Calculated properties

Task: estimate the HSE06 hybrid DFT result for H3GaNF3 (space group #39).
Answer: theoretical band gap 7.59 eV

Task: estimate the HSE06 hybrid DFT result for an ordered Cd0.2Zn0.8S0.2Se0.8(100) slab (space group #119) (6.0 Å film).
Answer: theoretical band gap 2.57 eV